First-principles data

amorphous phase of InGaZnO4 (3 K/ps quench), In atom (with a share of the trapped electrons; neighbours O at 2.14, 2.18 and 2.29 Å; nearest metal In at 2.84 Å; 3.81 Å from the defect) at an O vacancy holding one H (charge -1; as H on metal; the missing O was bonded to 1 In, 1 Ga and 2 Zn; nearest metals Zn at 1.6 Å, Zn at 1.9 Å, Ga at 2.2 Å, In at 2.6 Å and Ga at 3.0 Å)
functional: r2SCAN
remark: not checked against measurements; a learned potential made the glass; metals trap two of the electrons, and in HSE06 such forms are almost never as stable as charge +1; without the cell's charged background, about 0.2 eV higher per unit of positive charge; with the core hole its sign may differ
initial-state In 1s core-level binding energy shift relative to the In average in the defect-free film: 0.33 eV
In 1s binding energy shift without final-state effects, relative to the same atom in the absence of the defect: 0.39 eV

α-quartz SiO2 (space group P3221), Pd on Si's site
functional: HSE06
remark: a charge may not be stable
minimum stable charge q_min: -4 e